{"formula": "Hf3ZrCN3", "sg": "Pm, No. 6", "case": "ε_[100] = +1.6%, uniaxial", "xc": "GGA-PBEsol", "distance from carbon to the furthest atom in its first coordination sphere [Å]": 2.279, "average lateral strain [%]": -0.284}
{"formula": "CO2", "sg": "C2, No. 5", "case": "-3% biaxial strain parallel to (001)", "xc": "GGA-PBEsol", "distance from carbon to the furthest atom in its first coordination sphere [Å]": 1.412, "strain perpendicular to the (001) plane [%]": 2.111}
{"formula": "Ge2CO6", "sg": "C222, No. 21", "case": "at 5 GPa", "xc": "GGA-PBE", "distance from carbon to the furthest atom in its first coordination sphere [Å]": 1.381, "ΔV/V [%]": -4.235}
{"formula": "TaWC2", "sg": "Pmm2, No. 25", "case": "+1% biaxial strain parallel to (001)", "xc": "r²SCAN", "distance from carbon to the furthest atom in its first coordination sphere [Å]": 2.276, "strain perpendicular to the (001) plane [%]": -0.639}
{"formula": "TaNb3C4", "sg": "Cmmm", "case": "-1% biaxial strain in the (001) plane", "xc": "GGA-PBE", "distance from carbon to the furthest atom in its first coordination sphere [Å]": 2.245, "strain perpendicular to the (001) plane [%]": 0.590}
{"formula": "TaNb2CN2", "sg": "C2/m, No. 12", "case": "at 4 GPa", "xc": "GGA-PBE", "distance from carbon to the furthest atom in its first coordination sphere [Å]": 2.196, "ΔV/V [%]": -1.242}
{"formula": "Sn2Si4C5Ge", "sg": "Pm, No. 6", "case": "ε_[100] = -1%, uniaxial", "xc": "GGA-PBE", "distance from carbon to the furthest atom in its first coordination sphere [Å]": 2.209, "average lateral strain [%]": 0.181}
{"formula": "monoclinic Nb6C5", "sg": "C2/m, No. 12", "case": "-2.4% biaxial strain parallel to (001)", "xc": "GGA-PBEsol", "distance from carbon to the furthest atom in its first coordination sphere [Å]": 2.221, "strain perpendicular to the (001) plane [%]": 1.690}